Computed values

Calculations on KNa2Sb (Fm-3m, no. 225) with HSE06 yield a calculated band gap of 1.41 eV. Measurements on KNa2Sb (Fm-3m) find a band gap of 1.0 eV.
With PBEsol, we obtain for C15 YIr2 (Fd-3m, no. 227) a phonon-limited resistivity at 300 K along the best direction of 71.27 μΩ cm, a ratio of the highest to the lowest resistivity by direction of 1.00, a phonon-limited resistivity at 77 K by Ziman's formula of 13.80 μΩ cm, a rise of the phonon-limited resistivity with temperature at 300 K of 0.35 % per K, a Drude lifetime of the electrons at 300 K of 11.0 fs and a plasma energy in PBEsol of 2.50 eV.
With r²SCAN+rVV10, from the Fermi surface, we obtain for Ba2Mo3As3 (P-6m2, no. 187) a mean plasma frequency of 1.76 eV.
With r2SCAN, we obtain for MoRu2B2 (Cmmm) a formation energy of -0.14 eV per atom.